Computed values

At the r2SCAN level, Hf3NbGa2 [Cmmm] shows an absorption cross section per unit volume of a small sphere in water from 400 to 700 nm of 12 μm²/μm³ and an absorption cross section per unit volume of a small sphere in water from 700 to 1350 nm of 4.8 μm²/μm³.
At the r2SCAN level, Cr2Rh3 [I4/mmm] shows an absorption cross section per unit volume of a small sphere in water from 400 to 700 nm of 9.6 μm²/μm³ and an absorption cross section per unit volume of a small sphere in water from 700 to 1350 nm of 2.5 μm²/μm³.
At the r²SCAN+rVV10 level, CaY3Te4 [Cmmm] shows an absorption cross section per unit volume of a small sphere in water from 400 to 700 nm of 15 μm²/μm³ and an absorption cross section per unit volume of a small sphere in water from 700 to 1350 nm of 27 μm²/μm³.
At the r2SCAN level, Y5ScAg6 [Cmmm] shows an absorption cross section per unit volume of a small sphere in water from 400 to 700 nm of 33 μm²/μm³ and an absorption cross section per unit volume of a small sphere in water from 700 to 1350 nm of 7.9 μm²/μm³.
According to r²SCAN+rVV10, SrLa2InN [P4/mmm] has an absorption cross section per unit volume of a small sphere in water from 400 to 700 nm of 21 μm²/μm³ and an absorption cross section per unit volume of a small sphere in water from 700 to 1350 nm of 5.6 μm²/μm³.
According to r2SCAN, Mg5HfAu6 [Immm] has an absorption cross section per unit volume of a small sphere in water from 400 to 700 nm of 18 μm²/μm³ and an absorption cross section per unit volume of a small sphere in water from 700 to 1350 nm of 2.6 μm²/μm³.
According to r2SCAN, ScPdZn3 [Pm-3m] has an absorption cross section per unit volume of a small sphere in water from 400 to 700 nm of 26 μm²/μm³ and an absorption cross section per unit volume of a small sphere in water from 700 to 1350 nm of 4.0 μm²/μm³.
According to r2SCAN, Fe4Ni3 [I4/mmm] has an absorption cross section per unit volume of a small sphere in water from 400 to 700 nm of 16 μm²/μm³ and an absorption cross section per unit volume of a small sphere in water from 700 to 1350 nm of 5.0 μm²/μm³.
According to r2SCAN, SrAg2Si2 [P4/nmm] has an absorption cross section per unit volume of a small sphere in water from 400 to 700 nm of 30 μm²/μm³ and an absorption cross section per unit volume of a small sphere in water from 700 to 1350 nm of 5.2 μm²/μm³.
According to r2SCAN, CrIrBe4 [F-43m] has an absorption cross section per unit volume of a small sphere in water from 400 to 700 nm of 9.0 μm²/μm³ and an absorption cross section per unit volume of a small sphere in water from 700 to 1350 nm of 5.1 μm²/μm³.
According to r2SCAN, SrNi2In3 [Cmcm] has an absorption cross section per unit volume of a small sphere in water from 400 to 700 nm of 17 μm²/μm³ and an absorption cross section per unit volume of a small sphere in water from 700 to 1350 nm of 7.0 μm²/μm³.
At the r2SCAN level, AgZnSn [I4/mmm] shows an absorption cross section per unit volume of a small sphere in water from 400 to 700 nm of 10 μm²/μm³ and an absorption cross section per unit volume of a small sphere in water from 700 to 1350 nm of 2.2 μm²/μm³.
According to r2SCAN, Ca4PtAg3 [Pm] has an absorption cross section per unit volume of a small sphere in water from 400 to 700 nm of 35 μm²/μm³ and an absorption cross section per unit volume of a small sphere in water from 700 to 1350 nm of 6.6 μm²/μm³.
According to r2SCAN, Ti2TaZnC [P4/mmm] has an absorption cross section per unit volume of a small sphere in water from 400 to 700 nm of 11 μm²/μm³ and an absorption cross section per unit volume of a small sphere in water from 700 to 1350 nm of 4.1 μm²/μm³.
According to r2SCAN, CuTi6N4 [Cmcm] has an absorption cross section per unit volume of a small sphere in water from 400 to 700 nm of 18 μm²/μm³ and an absorption cross section per unit volume of a small sphere in water from 700 to 1350 nm of 5.3 μm²/μm³.
According to r²SCAN+U, Fe2RhO6 [P42/mnm] has an absorption cross section per unit volume of a small sphere in water from 400 to 700 nm of 20 μm²/μm³ and an absorption cross section per unit volume of a small sphere in water from 700 to 1350 nm of 8.6 μm²/μm³.
At the r2SCAN level, Ba2CaAg6 [P6/mmm] shows an absorption cross section per unit volume of a small sphere in water from 400 to 700 nm of 34 μm²/μm³ and an absorption cross section per unit volume of a small sphere in water from 700 to 1350 nm of 7.9 μm²/μm³.
According to r2SCAN, Y2RuSi [P21/m] has an absorption cross section per unit volume of a small sphere in water from 400 to 700 nm of 17 μm²/μm³ and an absorption cross section per unit volume of a small sphere in water from 700 to 1350 nm of 5.4 μm²/μm³.
According to r2SCAN, Sc4IrPt5 [C2/m] has an absorption cross section per unit volume of a small sphere in water from 400 to 700 nm of 17 μm²/μm³ and an absorption cross section per unit volume of a small sphere in water from 700 to 1350 nm of 4.7 μm²/μm³.
According to r2SCAN, TbAsS [Pnma] has an absorption cross section per unit volume of a small sphere in water from 400 to 700 nm of 14 μm²/μm³ and an absorption cross section per unit volume of a small sphere in water from 700 to 1350 nm of 3.4 μm²/μm³.
According to r2SCAN, LaRu2Ge2 [I4/mmm] has an absorption cross section per unit volume of a small sphere in water from 400 to 700 nm of 15 μm²/μm³ and an absorption cross section per unit volume of a small sphere in water from 700 to 1350 nm of 7.1 μm²/μm³.
At the r2SCAN level, Ni2PdAl2 [P4/mbm] shows an absorption cross section per unit volume of a small sphere in water from 400 to 700 nm of 20 μm²/μm³ and an absorption cross section per unit volume of a small sphere in water from 700 to 1350 nm of 5.8 μm²/μm³.
At the r2SCAN level, CaAg3In2 [P63/mmc] shows an absorption cross section per unit volume of a small sphere in water from 400 to 700 nm of 13 μm²/μm³ and an absorption cross section per unit volume of a small sphere in water from 700 to 1350 nm of 4.6 μm²/μm³.
According to r2SCAN, PdAg2Zn3 [P4/mmm] has an absorption cross section per unit volume of a small sphere in water from 400 to 700 nm of 33 μm²/μm³ and an absorption cross section per unit volume of a small sphere in water from 700 to 1350 nm of 0.81 μm²/μm³.
At the r2SCAN level, SrPt4Si4 [I4/m] shows an absorption cross section per unit volume of a small sphere in water from 400 to 700 nm of 7.9 μm²/μm³ and an absorption cross section per unit volume of a small sphere in water from 700 to 1350 nm of 5.7 μm²/μm³.
According to r2SCAN, TaTc [Pm-3m] has an absorption cross section per unit volume of a small sphere in water from 400 to 700 nm of 6.8 μm²/μm³ and an absorption cross section per unit volume of a small sphere in water from 700 to 1350 nm of 2.7 μm²/μm³.
According to r2SCAN, RuAl3 [Cmcm] has an absorption cross section per unit volume of a small sphere in water from 400 to 700 nm of 11 μm²/μm³ and an absorption cross section per unit volume of a small sphere in water from 700 to 1350 nm of 4.5 μm²/μm³.
According to r2SCAN, Ti5C3As2 [R-3m] has an absorption cross section per unit volume of a small sphere in water from 400 to 700 nm of 14 μm²/μm³ and an absorption cross section per unit volume of a small sphere in water from 700 to 1350 nm of 5.3 μm²/μm³.
At the r2SCAN level, Ag5Zn6 [Immm] shows an absorption cross section per unit volume of a small sphere in water from 400 to 700 nm of 15 μm²/μm³ and an absorption cross section per unit volume of a small sphere in water from 700 to 1350 nm of 2.0 μm²/μm³.
According to r2SCAN, ZrRu4Ga3 [R-3m] has an absorption cross section per unit volume of a small sphere in water from 400 to 700 nm of 11 μm²/μm³ and an absorption cross section per unit volume of a small sphere in water from 700 to 1350 nm of 6.9 μm²/μm³.
At the r2SCAN level, TaPt9Cu2 [P4/mmm] shows an absorption cross section per unit volume of a small sphere in water from 400 to 700 nm of 11 μm²/μm³ and an absorption cross section per unit volume of a small sphere in water from 700 to 1350 nm of 3.6 μm²/μm³.
According to r2SCAN, Ba2Ag5Au12 [R-3m] has an absorption cross section per unit volume of a small sphere in water from 400 to 700 nm of 33 μm²/μm³ and an absorption cross section per unit volume of a small sphere in water from 700 to 1350 nm of 4.1 μm²/μm³.